orthorhombic Sb₂S₃, point defect Se(S), 4c site, 3-fold coordinated by antimony, average site–Sb distance 2.75 Å
functional: r2SCAN+rVV10
remark: this charge state isn't settled
shortest Se–S separation, defect charge +2: 2.28 Å
Se displacement from the ideal lattice site, charge state +2: 0.48 Å
shortest Se–Sb separation, defect charge -2: 2.68 Å
Se displacement from the ideal lattice site, charge state -2: 0.08 Å